Calculated properties

| Compound | Symmetry | Case | Method | Remark | Result |
|---|---|---|---|---|---|
| BaCa$_{3}$Pd(10$\bar{1}$0) | P6$_{3}$/mmc, #194 | 14.1 Å film | PBEsol | - | near-Fermi-level density of states (DOS, window half-width ≈ 0.2 eV) 0.975 states/eV per atom |
| HfV$_{2}$SnS$_{8}$ | Pm, #6 | nanosheet, 2 layers | LDA | - | near-Fermi-level density of states (DOS, window half-width ≈ 0.2 eV) 0.532 states/eV per atom; spin polarization around the Fermi energy 44.07 %; largest on-site spin moment 0.867 Bohr magnetons |
| SrMg$_{2}$Ag(001) | Cmcm, #63 | 16.9 Å film | r2SCAN | - | near-Fermi-level density of states (DOS, window half-width ≈ 0.2 eV) 0.496 states/eV per atom |
| Hf2N | Pnnm | (001) surface, 8.0 Å film | HSE06 | - | near-Fermi-level density of states (DOS, window half-width ≈ 0.2 eV) 0.515 states/eV per atom |
| MgYAu$_{2}$ | P6$_{3}$/mmc, #194 | - | PBEsol | - | near-Fermi-level density of states (DOS, window half-width ≈ 0.2 eV) 0.633 states/eV per atom |
| NbRu5Al4 | P4/mmm | - | SG4 | - | near-Fermi-level density of states (DOS, window half-width ≈ 0.2 eV) 0.611 states/eV per atom |
| AgSn(110) | I4/m, #87 | 7.5 Å film | HSE06 | - | near-Fermi-level density of states (DOS, window half-width ≈ 0.2 eV) 0.313 states/eV per atom |
| BaPt$_{4}$In$_{6}$(001) | I$\bar{4}$2m, #121 | 14.9 Å film | r2SCAN | - | near-Fermi-level density of states (DOS, window half-width ≈ 0.2 eV) 0.479 states/eV per atom |
| Zr5TiZn4 | P4/mmm | (110) surface, 6.9 Å film | HSE06 | - | near-Fermi-level density of states (DOS, window half-width ≈ 0.2 eV) 0.789 states/eV per atom |
| Pt$_{5}$PdCu$_{6}$(001) | P2/m, #10 | 19.5 Å film | vdW-DF2 | - | near-Fermi-level density of states (DOS, window half-width ≈ 0.2 eV) 0.879 states/eV per atom |
| Pt$_{7}$Pd$_{2}$(0001) | P$\bar{3}$1m, #162 | 20.3 Å film | WC | - | near-Fermi-level density of states (DOS, window half-width ≈ 0.2 eV) 1.988 states/eV per atom |
| SrAgZn2In | Imm2 | - | optB86b-vdW | - | near-Fermi-level density of states (DOS, window half-width ≈ 0.2 eV) 0.529 states/eV per atom |
| VNi$_{2}$Ga | P4/mmm, #123 | - | GAM | - | near-Fermi-level density of states (DOS, window half-width ≈ 0.2 eV) 0.991 states/eV per atom; mean Fermi velocity ⟨v$_{F}$⟩ 3.075 10⁵ m/s |
| In$_{2}$AlN$_{2}$P(010) | Imm2, #44 | 5.0 Å film | PBEsol | - | near-Fermi-level density of states (DOS, window half-width ≈ 0.2 eV) 0.211 states/eV per atom |
| Ti$_{8}$In | I4/mmm, #139 | - | PBEsol | - | near-Fermi-level density of states (DOS, window half-width ≈ 0.2 eV) 1.219 states/eV per atom |
| Y2PTe | R-3m | (11-20) surface, 8.1 Å film | r2SCAN+SOC | - | near-Fermi-level density of states (DOS, window half-width ≈ 0.2 eV) 0.480 states/eV per atom |
| AgCu$_{2}$Zn$_{3}$(110) | P4/mmm, #123 | 4.0 Å film | N12 | doubtful | near-Fermi-level density of states (DOS, window half-width ≈ 0.2 eV) 0.376 states/eV per atom |
| YScAu$_{2}$Ga$_{2}$ | - | (11$\bar{2}$0)-oriented film, about 9 Å thick | PBEsol | - | near-Fermi-level density of states (DOS, window half-width ≈ 0.2 eV) 0.627 states/eV per atom |
| GeSeTe | P3m1, #156 | nanosheet, 3 layers | r2SCAN+D3(BJ) | - | near-Fermi-level density of states (DOS, window half-width ≈ 0.2 eV) 0.519 states/eV per atom |
| Ti3In2 | R-3m | (10-11) surface, 3.9 Å film | HSE06 | - | near-Fermi-level density of states (DOS, window half-width ≈ 0.2 eV) 0.488 states/eV per atom; spin polarization around the Fermi energy -24.68 %; largest on-site spin moment 1.236 Bohr magnetons |
| CaRhSn$_{2}$ | - | (001)-oriented film, about 15 Å thick, with Ga for the outermost Sn | HSE06 | - | near-Fermi-level density of states (DOS, window half-width ≈ 0.2 eV) 0.323 states/eV per atom |
| ScPd$_{2}$Sn(10$\bar{1}$0) | P6$_{3}$/mmc, #194 | 11.6 Å film | r2SCAN+SOC | doubtful | near-Fermi-level density of states (DOS, window half-width ≈ 0.2 eV) 0.492 states/eV per atom |
| MgMnPd$_{6}$ | I4mm, #107 | - | PBEsol | - | near-Fermi-level density of states (DOS, window half-width ≈ 0.2 eV) 0.955 states/eV per atom; spin polarization around the Fermi energy 3.66 %; Voigt–Reuss–Hill shear modulus 58.71 GPa; Young's modulus (Voigt–Reuss–Hill average) 157.4 GPa; single-crystal elastic constant C11 208.1 GPa; single-crystal elastic constant C12 147.1 GPa |
| SrRuIrSi$_{2}$(100) | I$\bar{4}$m2, #119 | 10.4 Å film | MVS | - | near-Fermi-level density of states (DOS, window half-width ≈ 0.2 eV) 0.496 states/eV per atom |
| MnNi3Ga | - | (110) film, about 8 Å thick (on the ordered crystal's own axes), with Pd for the outermost Ni | HISS | - | near-Fermi-level density of states (DOS, window half-width ≈ 0.2 eV) 0.228 states/eV per atom; spin polarization around the Fermi energy 2.84 %; largest on-site spin moment 4.215 Bohr magnetons |
| Y$_{2}$ScRh$_{3}$ | P4/mmm, #123 | - | PBEsol | doubtful | near-Fermi-level density of states (DOS, window half-width ≈ 0.2 eV) 0.388 states/eV per atom |
| Hf$_{2}$PdSi$_{2}$ | Immm, #71 | - | PBEsol | - | near-Fermi-level density of states (DOS, window half-width ≈ 0.2 eV) 0.537 states/eV per atom; Voigt–Reuss–Hill shear modulus 100.6 GPa; Young's modulus (Voigt–Reuss–Hill average) 252.8 GPa; ν$_{VRH}$ 0.256; longitudinal sound velocity v$_{l}$ (polycrystalline) 5.375 km/s; aggregate shear-wave velocity V$_{S}$ 3.076 km/s |
| RuPt | P4/nmm, #129 | - | HSE06 | - | near-Fermi-level density of states (DOS, window half-width ≈ 0.2 eV) 0.639 states/eV per atom; mean Fermi velocity ⟨v$_{F}$⟩ 6.995 10⁵ m/s |
| Y$_{8}$RuCu$_{2}$ | - | (110)-oriented film, about 10 Å thick (on the ordered crystal's own axes) | PBEsol+SOC | - | near-Fermi-level density of states (DOS, window half-width ≈ 0.2 eV) 1.216 states/eV per atom |
| V8Sn | I4/mmm | - | HSE06 | - | near-Fermi-level density of states (DOS, window half-width ≈ 0.2 eV) 0.739 states/eV per atom |
| Sr$_{3}$Co$_{2}$O$_{4}$Cl$_{2}$ | - | (101)-oriented film, about 8 Å thick | r2SCAN | - | near-Fermi-level density of states (DOS, window half-width ≈ 0.2 eV) 0.148 states/eV per atom; spin polarization around the Fermi energy -66.42 %; largest on-site spin moment 2.379 Bohr magnetons |
| Ti$_{2}$MoNi(110) | P4/mmm, #123 | 6.6 Å film | LDA | - | near-Fermi-level density of states (DOS, window half-width ≈ 0.2 eV) 1.220 states/eV per atom |